According to r2SCAN meta-GGA, FeB-type YNi in Pnma has a formation energy per atom of -0.37 eV/atom.

At the r2SCAN+rVV10 level, monoclinic KSi2O4I in P2_1/m shows a formation energy per atom of -2.66 eV/atom.

At the r2SCAN meta-GGA level, rhombohedral Na2AcCmPo4 in R-3m shows a formation energy per atom of -1.32 eV/atom.

According to r2SCAN meta-GGA, orthorhombic Ir2Zn3Sn in Cmcm has a formation energy per atom of -0.19 eV/atom.

According to r2SCAN+rVV10, monoclinic PdBrCl in Pc has a formation energy per atom of -0.55 eV/atom.

At the r2SCAN+D4 level, NbSeI3 in P2/c shows a formation energy per atom of -0.64 eV/atom.

At the GGA-PBE level, trigonal MnCl2 in P-3m1 shows a formation energy per atom of -1.08 eV/atom. In the lab, MnCl2 (trigonal, R-3m) shows a formation enthalpy of -481 kJ/mol (298 K).

At the r2SCAN meta-GGA level, orthorhombic WCoSi in Imma shows a formation energy per atom of -0.35 eV/atom.

According to GGA-PBE, cubic LiYPtSn in F-43m has a formation energy per atom of -0.92 eV/atom.

At the r2SCAN+rVV10 level, tetragonal Tl2LuInSe4 in I-42m shows a formation energy per atom of -0.99 eV/atom.

At the r2SCAN+rVV10 level, monoclinic Cs3SeS2 in P2/m shows a formation energy per atom of -1.16 eV/atom.

According to r2SCAN+rVV10, orthorhombic HfSe5 in Cmcm has a formation energy per atom of -0.75 eV/atom.

At the r2SCAN meta-GGA level, Li5NiO4 in Aea2 shows a formation energy per atom of -1.76 eV/atom.

According to GGA-PBE, SrCa4As2Te in I4/mcm has a formation energy per atom of -1.10 eV/atom.

According to r2SCAN meta-GGA, monoclinic HB3O5 in P2_1 has a formation energy per atom of -2.23 eV/atom.

At the HSE06 hybrid DFT level, tetragonal LiGeBO4 in I-4 shows a formation energy per atom of -2.18 eV/atom.

At the r2SCAN meta-GGA level, RbLiOs2O6 in P63/mcm shows a formation energy per atom of -1.44 eV/atom.

At the r2SCAN meta-GGA level, rhombohedral Li2Nb3S6 in R3m shows a formation energy per atom of -1.43 eV/atom.

According to r2SCAN meta-GGA, monoclinic FeAsTe in P2_1/c has a formation energy per atom of 0.00 eV/atom.

According to r2SCAN+U, monoclinic Mg2Mn3Fe7O16 in Cm has a formation energy per atom of -1.95 eV/atom.

At the r2SCAN+D4 level, trigonal LuCuSe2 in P3m1 shows a formation energy per atom of -1.35 eV/atom.

According to r2SCAN+rVV10, monoclinic RbTlBr3 in P2_1/c has a formation energy per atom of -1.14 eV/atom.

At the r2SCAN+rVV10 level, orthorhombic BaAu2O4 in Fmmm (spin-paired calculation) shows a formation energy per atom of -1.14 eV/atom.

According to HSE06+D3, ScI3 in P63/mmc has a formation energy per atom of -1.27 eV/atom. As measured, ScI3 (FeCl3 type, R-3) has a formation enthalpy of -1.43 eV/atom (298 K).